Relaxed structures from a DFT study of interstitial H in amorphous In-Si oxide (In:Si = 14:1)

They can include metastable forms and reference structures, such as a clean host or a free molecule. Learned potentials proposed many of the starting structures, and made any amorphous part.

A periodic cell (HIn56O92Si4, charge -1), relaxed in r2SCAN:
153
Lattice="12.5791 0 0 0 12.5791 0 0 0 12.5791" pbc="T T T"
Si 3.011 6.526 0.018
In 2.32 10.511 0.043
O 2.954 4.894 0.137
In 9.611 7.258 0.087
O 6.183 8.803 0.173
O 0.341 9.839 0.196
O 7.567 6.368 0.26
In 8.48 4.299 0.403
O 12.069 4.673 0.719
In 7.581 0.518 0.797
In 0.304 0.705 0.924
O 5.406 0.195 0.96
In 3.624 1.457 1.093
O 11.084 1.887 1.137
O 7.669 2.595 1.221
O 7.407 10.776 1.188
O 1.607 2.384 1.251
O 3.78 7.121 1.303
O 11.112 7.828 1.373
In 0.172 6.472 1.518
O 4.578 3.366 1.611
O 9.673 5.44 1.595
In 5.256 10.669 1.587
O 10.585 10.907 1.591
In 6.401 7.314 1.757
O 3.151 10.274 1.928
In 12.18 9.574 2.237
In 11.154 4.002 2.531
O 8.251 8.133 2.544
In 6.442 3.454 2.639
O 1.546 5.249 2.654
O 1.039 8.041 2.76
O 5.31 8.783 2.782
In 8.908 10.277 2.823
O 8.42 12.577 2.783
In 10.357 0.855 2.879
In 3.523 4.939 2.924
O 5.54 5.619 2.86
O 0.036 0.557 2.957
O 3.029 0.892 2.971
In 3.143 8.32 2.966
In 9.934 7.186 3.309
O 9.709 2.739 3.386
O 11.584 5.97 3.43
O 0.879 10.845 3.441
In 1.468 2.197 3.605
O 5.259 11.452 3.627
In 3.05 11.583 3.639
O 10.645 9.252 3.767
O 6.102 1.911 3.941
O 7.716 4.601 3.865
O 12.399 3.291 4.138
In 6.919 0.008 4.412
In 0.863 6.37 4.375
Si 0.118 11.977 4.391
O 3.032 3.437 4.495
O 3.042 6.701 4.47
O 3.364 9.749 4.646
O 7.698 10.44 4.602
O 11.065 12.309 4.556
In 5.698 9.576 4.693
In 6.428 5.845 4.859
O 1.352 0.341 5.063
In 8.751 3.286 5.142
O 9.675 7.504 5.527
O 5.638 7.633 5.487
In 4.986 2.417 5.61
O 0.362 8.065 5.635
O 9.96 4.931 5.828
In 11.084 9.174 5.832
O 0.036 10.868 5.789
In 1.749 9.746 5.899
O 8.375 0.176 6.017
O 4.991 4.666 5.997
In 11.69 3.723 6.206
O 0.501 5.343 6.19
O 5.635 0.406 6.262
O 10.188 2.3 6.303
O 7.111 3.013 6.402
In 3.933 6.87 6.448
In 10.479 0.319 6.5
In 2.344 3.92 6.509
Si 9.313 6.257 6.523
O 7.703 5.984 6.594
O 5.961 10.003 6.733
In 8.05 10.65 6.821
O 10.134 10.796 6.906
O 3.456 2.104 7.002
O 0.737 2.597 6.963
In 1.564 0.6 7.178
O 2.525 8.423 7.303
O 2.717 11.307 7.31
In 7.313 1.234 7.547
In 0.672 7.077 7.522
O 2.606 5.729 7.554
In 6.278 4.602 7.753
In 4.971 11.573 7.782
O 12.084 0.168 7.924
O 9.951 6.469 8.014
O 11.625 8.736 7.979
O 5.256 6.511 8.13
In 6.258 8.342 8.149
O 8.272 8.893 8.054
O 7.13 11.822 8.404
O 11.433 4.019 8.483
In 11.597 10.811 8.537
H 2.388 3.603 8.59
O 5.988 2.571 8.722
In 2.565 9.8 8.921
O 4.661 9.682 9.065
O 1.851 1.298 9.201
O 8.76 1.404 9.166
In 3.894 2.217 9.193
In 0.556 3.096 9.169
O 7.787 4.678 9.244
In 9.864 8.289 9.285
O 4.375 0.132 9.412
In 9.901 4.84 9.477
O 1.26 7.241 9.479
In 2.829 5.698 9.654
O 0.793 10.729 9.697
O 10.02 10.773 9.947
O 4.295 4.235 9.97
In 8.315 12.107 10.148
O 6.514 7.933 10.216
In 7.48 2.73 10.272
O 1.252 4.574 10.494
In 0.914 0.123 10.556
In 7.109 6.104 10.745
O 9.311 6.5 10.694
O 11.11 8.525 11.036
In 4.799 8.868 11.034
O 2.579 9.214 10.977
O 12.529 2.196 11.071
In 0.58 8.39 11.086
O 9.427 3.421 11.246
O 6.957 10.787 11.162
O 6.925 0.985 11.299
O 3.893 6.836 11.252
In 5.13 12.521 11.315
O 4.013 1.892 11.613
In 10.552 1.638 11.682
O 6.673 4.199 11.673
O 11.871 12.365 11.818
In 4.655 3.846 12.006
In 10.688 10.585 12.038
O 9.243 0.021 12.082
O 4.4 10.711 12.115
O 8.876 9.217 12.239
In 1.037 3.763 12.35
Si 7.405 9.846 12.385
O 2.024 12.565 12.438
O 1.461 7.022 12.488

A periodic cell (HIn56O92Si4, charge -1), relaxed in HSE06:
153
Lattice="12.5791 0 0 0 12.5791 0 0 0 12.5791" pbc="T T T"
Si 3.012 6.521 0.008
In 2.32 10.494 0.035
O 2.975 4.895 0.158
In 9.519 7.233 0.19
O 6.179 8.809 0.166
O 0.371 9.793 0.189
O 7.515 6.333 0.273
In 8.454 4.266 0.401
In 7.573 0.516 0.792
O 12.1 4.66 0.773
In 0.305 0.688 0.949
O 5.414 0.162 0.971
In 3.639 1.447 1.134
O 11.087 1.872 1.153
O 7.627 2.59 1.229
O 7.42 10.755 1.186
O 1.614 2.358 1.263
O 3.791 7.18 1.251
O 11.119 7.804 1.347
In 0.183 6.475 1.524
O 10.571 10.83 1.545
O 4.571 3.355 1.641
O 9.657 5.41 1.563
In 5.268 10.646 1.577
In 6.373 7.314 1.749
O 3.172 10.254 1.911
In 12.182 9.562 2.21
In 11.158 4.022 2.547
O 8.293 8.098 2.481
In 6.422 3.429 2.663
O 1.578 5.294 2.665
O 8.427 0.005 2.775
O 1.04 8.046 2.764
O 5.319 8.783 2.783
In 8.915 10.277 2.804
In 10.345 0.892 2.9
O 5.517 5.628 2.86
O 0.024 0.588 2.97
O 3.014 0.871 2.986
In 3.525 4.913 2.971
In 3.146 8.303 2.96
In 9.968 7.224 3.333
O 9.709 2.771 3.38
O 11.587 5.986 3.43
O 0.874 10.883 3.365
In 1.462 2.179 3.644
O 5.263 11.438 3.628
In 3.05 11.554 3.603
O 10.655 9.255 3.764
O 7.682 4.58 3.866
O 6.078 1.898 3.968
O 12.412 3.311 4.134
In 6.915 0.003 4.41
In 0.871 6.374 4.384
Si 0.12 11.979 4.358
O 3.009 3.441 4.521
O 3.043 6.718 4.492
O 11.059 12.287 4.523
O 3.347 9.748 4.632
O 7.705 10.431 4.583
In 5.707 9.58 4.69
In 6.424 5.851 4.843
O 1.327 0.346 5.067
In 8.769 3.317 5.141
O 5.63 7.635 5.439
O 9.717 7.506 5.537
O 0.389 8.064 5.646
In 5.007 2.433 5.65
O 0.058 10.845 5.723
O 9.995 4.933 5.832
In 11.116 9.19 5.827
In 1.771 9.752 5.917
O 8.367 0.16 6.011
O 5.038 4.657 5.98
O 10.208 2.283 6.243
In 11.704 3.711 6.206
O 0.518 5.346 6.201
O 5.644 0.423 6.284
O 7.153 3.009 6.404
In 10.475 0.303 6.454
In 2.324 3.939 6.532
O 7.739 5.975 6.548
Si 9.343 6.256 6.521
In 3.963 6.89 6.457
O 5.982 9.998 6.734
In 8.063 10.646 6.824
O 0.735 2.588 6.949
O 10.138 10.791 6.886
O 3.472 2.167 7.032
In 1.525 0.598 7.185
O 2.738 11.346 7.289
O 2.515 8.466 7.361
In 7.327 1.237 7.542
In 0.708 7.096 7.518
O 2.649 5.761 7.553
In 6.342 4.619 7.717
In 5.01 11.587 7.786
O 12.064 0.147 7.857
O 9.948 6.461 8.025
O 11.631 8.77 7.963
O 5.342 6.526 8.067
O 8.284 8.907 8.095
In 6.275 8.373 8.191
O 7.147 11.825 8.396
O 11.398 3.984 8.5
H 2.261 3.692 8.565
In 11.582 10.827 8.555
O 5.993 2.612 8.704
In 2.59 9.905 8.921
O 4.676 9.708 9.076
O 1.844 1.316 9.2
O 8.721 1.422 9.161
In 3.904 2.201 9.174
In 0.528 3.095 9.186
O 7.801 4.699 9.255
In 9.895 8.267 9.269
O 4.395 0.139 9.415
In 9.908 4.845 9.512
O 1.157 7.123 9.495
O 0.818 10.832 9.647
In 2.741 5.635 9.669
O 4.183 4.161 9.999
O 10.026 10.878 9.953
O 6.47 7.904 10.234
In 8.304 12.137 10.156
In 7.462 2.735 10.264
In 0.916 0.158 10.593
O 1.204 4.529 10.559
O 9.338 6.506 10.742
In 7.138 6.105 10.752
O 11.155 8.632 10.939
O 2.553 9.221 10.931
In 4.77 8.848 11.033
O 12.505 2.166 11.071
In 0.591 8.349 11.077
O 3.841 6.822 11.21
O 6.971 10.8 11.171
O 6.901 0.993 11.296
O 9.409 3.404 11.259
In 5.122 12.516 11.329
O 6.642 4.197 11.649
In 10.554 1.633 11.717
O 4.019 1.856 11.674
O 11.879 12.35 11.86
In 4.639 3.816 12.013
In 10.7 10.566 12.005
O 9.222 0.063 12.088
O 4.391 10.696 12.098
O 8.867 9.183 12.204
In 1.043 3.739 12.399
Si 7.411 9.838 12.375
O 1.457 7 12.487
O 2.01 12.538 12.455

A periodic cell (HIn56O92Si4, charge -1), relaxed in r2SCAN:
153
Lattice="12.5791 0 0 0 12.5791 0 0 0 12.5791" pbc="T T T"
O 2.924 4.866 0.012
In 9.715 7.258 0.018
In 2.362 10.563 0.082
O 7.657 6.379 0.242
O 6.232 8.781 0.187
O 0.372 9.878 0.253
In 8.446 4.302 0.427
O 12.113 4.691 0.602
In 7.61 0.519 0.824
In 0.329 0.722 0.908
O 5.446 0.219 0.981
In 3.645 1.456 1.047
O 11.096 1.905 1.191
O 1.635 2.401 1.194
O 7.432 10.767 1.222
O 7.673 2.588 1.272
O 3.708 7.028 1.337
O 11.137 7.822 1.396
In 0.193 6.455 1.502
O 4.556 3.389 1.576
O 9.702 5.401 1.605
In 5.292 10.679 1.616
O 10.609 10.931 1.644
In 6.491 7.309 1.762
O 3.181 10.267 1.954
In 12.209 9.599 2.273
In 11.148 3.958 2.394
O 1.551 5.252 2.636
O 8.275 8.136 2.608
In 6.389 3.401 2.654
O 8.435 0.001 2.827
O 5.566 5.629 2.829
O 1.059 8.049 2.766
O 5.334 8.753 2.782
O 0.074 0.485 2.945
O 3.051 0.826 2.911
In 10.388 0.83 2.918
In 3.531 4.978 2.875
In 8.926 10.273 2.866
In 3.177 8.315 2.971
In 9.974 7.166 3.299
O 11.609 5.92 3.412
In 1.546 2.155 3.502
O 9.805 2.723 3.506
O 0.923 10.819 3.577
O 5.285 11.428 3.657
In 3.086 11.554 3.667
O 10.682 9.259 3.798
O 12.463 3.226 3.939
O 7.666 4.515 3.884
O 6.034 1.879 3.979
In 6.91 0.006 4.447
In 0.872 6.439 4.35
O 3.061 6.663 4.45
O 3.055 3.401 4.462
Si 0.146 11.999 4.47
O 7.71 10.442 4.647
O 11.111 12.394 4.648
In 5.715 9.535 4.714
O 3.388 9.726 4.66
In 6.394 5.817 4.839
O 1.347 0.424 5.12
In 8.71 3.245 5.189
O 9.65 7.497 5.496
O 5.633 7.601 5.531
In 4.947 2.432 5.664
O 0.33 8.039 5.709
In 11.711 3.698 5.81
O 9.951 4.921 5.764
In 11.067 9.184 5.869
In 1.743 9.734 5.902
O 0.046 10.903 5.883
O 8.351 0.222 6.048
O 4.971 4.668 6.022
O 0.493 5.292 6.074
O 5.546 0.414 6.321
O 10.236 2.379 6.414
O 7.069 2.982 6.44
In 2.257 3.947 6.39
In 3.9 6.808 6.449
O 7.665 5.932 6.544
Si 9.269 6.232 6.463
In 10.444 0.369 6.586
O 5.957 9.985 6.751
In 8.042 10.635 6.872
O 10.127 10.841 6.942
O 3.381 2.257 7.11
O 0.624 2.732 7.064
In 1.545 0.638 7.243
O 2.615 8.376 7.176
O 2.679 11.293 7.357
In 7.24 1.196 7.597
O 2.521 5.626 7.575
In 0.575 7.014 7.62
In 6.282 4.583 7.79
In 4.905 11.509 7.811
O 12.084 0.228 8.019
O 9.851 6.427 7.952
O 11.607 8.765 7.996
In 6.246 8.305 8.149
O 8.279 8.863 8.069
O 5.17 6.474 8.188
O 7.087 11.791 8.441
In 11.608 10.828 8.572
O 5.996 2.544 8.787
In 2.543 9.603 8.938
O 8.788 1.351 9.13
In 0.069 3.077 9.142
O 4.645 9.628 9.078
O 1.795 1.48 9.215
O 7.863 4.658 9.22
O 12.036 6.028 9.172
In 3.906 2.149 9.261
In 9.921 8.189 9.265
In 10.159 4.817 9.389
O 1.614 7.575 9.428
O 4.322 0.074 9.455
In 2.973 5.806 9.602
H 0.154 5.635 9.746
O 0.827 10.716 9.717
O 4.212 4.17 9.889
O 10.051 10.806 9.983
O 1.331 4.469 10.214
O 6.521 7.904 10.21
In 8.342 12.091 10.159
In 7.574 2.74 10.263
In 0.961 0.14 10.528
In 7.234 6.101 10.705
O 9.384 6.489 10.653
O 12.522 2.197 11.136
In 0.621 8.459 11.101
O 11.15 8.553 11.066
In 4.843 8.884 11.067
O 2.644 9.255 11.098
O 6.995 10.769 11.187
O 6.981 0.984 11.298
O 9.394 3.353 11.349
O 3.951 6.833 11.283
In 5.204 12.502 11.319
O 4.074 1.89 11.584
O 6.667 4.225 11.644
In 10.54 1.623 11.743
O 11.909 12.377 11.817
In 4.672 3.859 11.946
In 10.707 10.608 12.071
O 9.267 12.563 12.133
In 1.066 3.768 12.202
O 4.473 10.73 12.168
O 8.922 9.22 12.291
O 2.067 0.022 12.409
O 1.442 6.978 12.419
Si 7.447 9.837 12.418
Si 2.997 6.506 12.572

A periodic cell (HIn56O92Si4, charge -1), relaxed in HSE06:
153
Lattice="12.5791 0 0 0 12.5791 0 0 0 12.5791" pbc="T T T"
O 2.909 4.867 0.007
In 9.681 7.24 0.045
In 2.371 10.56 0.088
O 6.234 8.783 0.189
O 7.646 6.364 0.251
O 0.399 9.862 0.251
In 8.419 4.284 0.447
O 12.133 4.687 0.641
In 7.6 0.522 0.825
In 0.331 0.723 0.927
O 5.444 0.206 0.995
In 3.644 1.456 1.067
O 11.101 1.904 1.206
O 1.634 2.393 1.189
O 7.44 10.756 1.223
O 7.625 2.585 1.28
O 3.693 7.048 1.322
O 11.145 7.805 1.366
In 0.206 6.461 1.509
O 4.537 3.387 1.596
O 9.694 5.386 1.591
In 5.308 10.667 1.614
O 10.599 10.871 1.612
In 6.497 7.316 1.766
O 3.206 10.247 1.94
In 12.214 9.593 2.252
In 11.151 3.98 2.406
O 1.573 5.288 2.642
O 8.296 8.125 2.593
In 6.354 3.359 2.675
O 8.443 0.006 2.824
O 5.555 5.638 2.817
O 1.061 8.056 2.773
O 5.342 8.755 2.778
O 3.026 0.814 2.912
In 10.378 0.867 2.931
In 3.532 4.976 2.911
In 8.934 10.273 2.857
O 0.065 0.527 2.954
In 3.184 8.302 2.975
In 10.003 7.194 3.294
O 11.618 5.941 3.405
In 1.542 2.154 3.522
O 9.799 2.751 3.486
O 0.929 10.866 3.496
In 3.091 11.534 3.628
O 5.29 11.414 3.661
O 10.695 9.256 3.787
O 12.47 3.247 3.942
O 7.62 4.471 3.886
O 6.002 1.847 4.003
In 0.882 6.444 4.354
Si 0.151 12.005 4.434
O 3.031 3.411 4.473
O 3.063 6.67 4.47
In 6.915 12.572 4.454
O 3.374 9.733 4.646
O 7.714 10.437 4.638
O 11.104 12.359 4.605
In 5.728 9.531 4.713
In 6.377 5.804 4.818
O 1.312 0.441 5.132
In 8.734 3.267 5.185
O 9.692 7.488 5.489
O 5.617 7.589 5.463
In 4.97 2.423 5.702
O 0.358 8.04 5.721
In 11.745 3.69 5.822
O 9.993 4.91 5.765
O 0.068 10.877 5.808
In 11.101 9.193 5.854
In 1.771 9.744 5.922
O 4.999 4.636 6.012
O 8.347 0.199 6.055
O 0.53 5.292 6.073
O 10.267 2.348 6.346
O 5.559 0.412 6.352
O 7.112 2.965 6.44
In 2.273 3.956 6.412
Si 9.293 6.223 6.437
In 10.448 0.341 6.531
O 7.697 5.905 6.473
In 3.928 6.827 6.467
O 5.975 9.966 6.759
In 8.055 10.626 6.884
O 10.133 10.824 6.918
O 3.383 2.264 7.111
O 0.635 2.76 7.107
O 2.632 8.387 7.194
In 1.519 0.631 7.252
O 2.687 11.294 7.364
In 7.247 1.193 7.605
O 2.563 5.635 7.594
In 0.603 7.03 7.612
In 6.345 4.594 7.75
In 4.926 11.503 7.822
O 12.067 0.195 7.948
O 9.817 6.408 7.945
O 11.608 8.786 7.979
O 5.276 6.483 8.114
O 8.297 8.874 8.117
In 6.272 8.329 8.201
O 7.106 11.785 8.44
In 11.587 10.831 8.586
O 5.988 2.587 8.771
In 2.545 9.619 8.947
O 8.74 1.376 9.142
O 12.018 6.067 9.118
O 4.648 9.634 9.093
O 1.783 1.45 9.22
In 3.905 2.143 9.247
In 0.017 3.09 9.159
O 7.869 4.666 9.235
In 9.962 8.136 9.244
In 10.152 4.801 9.372
O 1.603 7.584 9.433
O 4.365 0.093 9.452
In 2.879 5.769 9.648
H 0.105 5.678 9.718
O 0.829 10.752 9.695
O 4.114 4.139 9.926
O 10.068 10.921 10.002
O 1.246 4.484 10.241
O 6.484 7.872 10.239
In 8.328 12.122 10.173
In 7.546 2.748 10.274
In 0.955 0.141 10.558
In 7.252 6.095 10.716
O 9.403 6.484 10.669
O 11.165 8.613 11.007
O 12.503 2.192 11.136
In 0.623 8.47 11.108
In 4.827 8.876 11.079
O 2.64 9.275 11.089
O 7.011 10.775 11.195
O 6.959 0.987 11.304
O 3.906 6.832 11.267
In 5.192 12.507 11.334
O 9.35 3.321 11.391
O 4.076 1.873 11.617
O 6.634 4.234 11.641
In 10.536 1.631 11.778
O 11.914 12.382 11.856
In 4.649 3.847 11.952
O 9.252 0.016 12.15
In 10.695 10.617 12.054
In 1.048 3.757 12.218
O 4.48 10.728 12.166
O 8.918 9.202 12.277
O 2.056 0.006 12.424
O 1.427 6.977 12.415
Si 7.452 9.834 12.415
Si 2.98 6.505 12.573
